{"compound": "1,3-dimethylimidazol-2-ylidene adsorbed on α-cristobalite SiO2(101) with 2.4 OSiMe3 and 2.4 OH per nm²", "system": "coverage 0.61 × 10¹⁴ cm⁻², molecular state", "method": "r²SCAN+rVV10", "remark": "not checked against measurements; distant slab atoms move, so it may depend on the cell's size; one of several forms of this termination", "adsorption energy (negative if bound) [eV]": -1.09}